Calculated properties

formula	symmetry	theory	compression modulus [GPa]
ordered Cs0.5Li0.5Cl	P4/nmm, #129	DFT-PBE	18